Q: What does HSE06 on r²SCAN geometries give for an In atom (bonded to 5 O; 3.66 Å from the defect) at an O vacancy holding one H (charge -1; as H on metal; the missing O was bonded to 2 In and 1 Zn; nearest metals Zn at 1.8 Å, In at 2.3 Å, In at 2.3 Å, Ga at 3.2 Å and Ga at 3.7 Å) in underdense amorphous InGaZnO₄ of density 4.75 g/cm³ (remark: such values missed their lab check, which had only other elements; a learned potential made the glass; metals trap two of the electrons, and in HSE06 such forms are almost never as stable as charge +1)?
A: The ¹¹⁵In NQCC (C_Q) is -170 MHz.